{"formula": "Pt13Ni3", "sg": "Amm2, No. 38", "case": "V_Pt (q = 0) defect (site 6 of 7), 32-atom host supercell", "xc": "DFT (PBEsol)", "mean radial displacement of the defect's first coordination shell (positive outward) [Å]": -0.056, "largest atomic shift in the host crystal [Å]": 0.097}
{"formula": "ZrSn3S7Se", "sg": "P3m1, No. 156", "case": "V_Sn (q = 0) defect (site 2 of 3), 36-atom host supercell", "xc": "r2SCAN+D3(BJ)", "mean radial displacement of the defect's first coordination shell (positive outward) [Å]": 0.184, "largest atomic shift in the host crystal [Å]": 0.898}
{"formula": "CuCoCr4S8", "sg": "F-43m, No. 216", "case": "V_S (q = 0) defect (next to 3 Cr and 1 Cu), 28-atom host supercell", "xc": "r2SCAN meta-GGA", "mean radial displacement of the defect's first coordination shell (positive outward) [Å]": 0.240, "largest atomic shift in the host crystal [Å]": 0.539}
{"formula": "ordered InP0.125As0.75Sb0.125", "sg": "Cm, No. 8", "case": "V_As (q = 0) defect (site 2 of 6), 32-atom host supercell", "xc": "r2SCAN meta-GGA", "mean radial displacement of the defect's first coordination shell (positive outward) [Å]": -0.175, "largest atomic shift in the host crystal [Å]": 0.690}
{"formula": "ordered In0.5Al0.5As0.25Sb0.75", "sg": "P-4m2, No. 115", "case": "Sb_In (q = 0) defect, 32-atom host supercell", "xc": "r2SCAN meta-GGA", "mean radial displacement of the defect's first coordination shell (positive outward) [Å]": 0.135, "largest atomic shift in the host crystal [Å]": 0.157}
{"formula": "Co7Cu", "sg": "Fm-3m, No. 225", "case": "Co_Cu (q = 0) defect, 32-atom host supercell", "xc": "r2SCAN meta-GGA", "mean radial displacement of the defect's first coordination shell (positive outward) [Å]": -0.015, "largest atomic shift in the host crystal [Å]": 0.015}
{"formula": "MnCo2Al3", "sg": "P4/mmm, No. 123", "case": "Al_Mn (q = 0) defect, 24-atom host supercell", "xc": "DFT (PBEsol)", "mean radial displacement of the defect's first coordination shell (positive outward) [Å]": 0.033, "largest atomic shift in the host crystal [Å]": 0.064}
{"formula": "Fe3Co4Si", "sg": "I4/mmm, No. 139", "case": "V_Co (q = 0) defect, 32-atom host supercell", "xc": "r2SCAN meta-GGA", "mean radial displacement of the defect's first coordination shell (positive outward) [Å]": -0.037, "largest atomic shift in the host crystal [Å]": 0.098}
{"formula": "MnNi6Zn", "sg": "P-6m2, No. 187", "case": "Mn_Ni (q = 0) defect (site 1 of 2), 24-atom host supercell", "xc": "DFT (PBEsol)", "mean radial displacement of the defect's first coordination shell (positive outward) [Å]": 0.013, "largest atomic shift in the host crystal [Å]": 0.070}
{"formula": "Hf4TaSSe9", "sg": "P1, No. 1", "case": "V_Se (q = 0) defect (site 2 of 9), 30-atom host supercell", "xc": "r2SCAN+D3(BJ)", "mean radial displacement of the defect's first coordination shell (positive outward) [Å]": 0.307, "largest atomic shift in the host crystal [Å]": 0.394}
{"formula": "NbV5Mo2", "sg": "I4/mmm", "case": "neutral Nb-on-V antisite (next to 8 V), 32-atom cell", "xc": "r2SCAN meta-GGA", "mean radial displacement of the defect's first coordination shell (positive outward) [Å]": 0.046, "largest atomic shift in the host crystal [Å]": 0.046}
{"formula": "ordered Ga0.6Al0.4P0.4Sb0.6", "sg": "Cm, No. 8", "case": "Ga_Al (q = 0) defect (next to 3 P and 1 Sb), 30-atom host supercell", "xc": "r2SCAN meta-GGA", "mean radial displacement of the defect's first coordination shell (positive outward) [Å]": 0.002, "largest atomic shift in the host crystal [Å]": 0.008}
{"formula": "ordered Sn0.5Ge3.5C", "sg": "I-4m2, No. 119", "case": "C_Ge (q = 0) defect (site 4 of 4), 50-atom host supercell", "xc": "r2SCAN meta-GGA", "mean radial displacement of the defect's first coordination shell (positive outward) [Å]": -0.921, "largest atomic shift in the host crystal [Å]": 1.304}
{"formula": "TiNi2Ga", "sg": "P4/mmm", "case": "neutral Ga-on-Ni antisite, 32-atom cell", "xc": "r2SCAN meta-GGA", "mean radial displacement of the defect's first coordination shell (positive outward) [Å]": 0.042, "largest atomic shift in the host crystal [Å]": 0.152}
{"formula": "Mn2FeC6N6", "sg": "P-31m, No. 162", "case": "V_N (q = 0) defect, 30-atom host supercell", "xc": "DFT (PBEsol)", "mean radial displacement of the defect's first coordination shell (positive outward) [Å]": -0.167, "largest atomic shift in the host crystal [Å]": 1.106}
{"formula": "La2IrRhP2O2", "sg": "P-4m2, No. 115", "case": "V_O (q = 0) defect (site 2 of 2), 32-atom host supercell", "xc": "r2SCAN meta-GGA", "mean radial displacement of the defect's first coordination shell (positive outward) [Å]": 0.161, "largest atomic shift in the host crystal [Å]": 0.170}